Crystal & Case & Theory & Remark & Result \\
\hline
AB-type thermal ALD of Mo on the Mo(110) surface (A = MoO$_{2}$(acac)2, B = SiH$_{4}$) & doses: 10 Pa for 2 s then 100 Pa for 10 s, with 5 s purges, acac: acetylacetonate & a mean-field microkinetic model on RPBE//rev-vdW-DF2 (worse than guessing on published processes) & this model missed its lab check; the model has no sink for the precursor's carbon, so any that stays limits growth; no growth of Mo, with solid Si favoured; that may be false, as this functional puts deposition too far uphill & net growth per cycle (GPC) of Mo at 100 °C 0.00 atoms/nm²; net growth per cycle (GPC) of Mo at 200 °C 0.00 atoms/nm²; net growth per cycle (GPC) of Mo at 300 °C 0.00 atoms/nm²; net growth per cycle (GPC) of Mo at 400 °C 0.00 atoms/nm² \\
thermally activated (plasma-free) ALD of Mo$_{3}$Si on Mo$_{3}$Si(110) with Si termination, half-cycles in the order MoF$_{5}$, SiH$_{3}$CH$_{3}$ & doses: 10 Pa for 2 s then 100 Pa for 10 s, with 5 s purges & a mean-field microkinetic model on rev-vdW-DF2 (worse than guessing on published processes) & this model missed its lab check; growth from the precursor alone may be false; saturation is unsure, as dense layers rebuild the surface; no growth of Mo3Si, with solid C favoured; that may be false, as this functional puts deposition too far uphill; not yet steady & net growth per cycle (GPC) of Mo at 200 °C 0.00 atoms/nm²; net growth per cycle (GPC) of Si at 200 °C 0.040 atoms/nm² \\
thermal ALD of MoSi2 on Si-terminated tetragonal MoSi2(112) from Mo(C6H6)2, then SiCl4, then H2 & doses: 10 Pa for 2 s then 100 Pa for 10 s then 100 Pa for 10 s, with 5 s purges & a mean-field microkinetic model on RPBE//rev-vdW-DF2 (worse than guessing on published processes) & this model missed its lab check; the model has no sink for the precursor's carbon, so any that stays limits growth; no growth of MoSi2; that may be false, as this functional puts deposition too far uphill & net growth per cycle (GPC) of Mo at 100 °C 0.00 atoms/nm²; net growth per cycle (GPC) of Si at 100 °C 0.00 atoms/nm²; net growth per cycle (GPC) of Mo at 200 °C 0.00 atoms/nm²; net growth per cycle (GPC) of Si at 200 °C 0.00 atoms/nm²; net growth per cycle (GPC) of Mo at 300 °C 0.00 atoms/nm²; net growth per cycle (GPC) of Si at 300 °C 0.00 atoms/nm² \\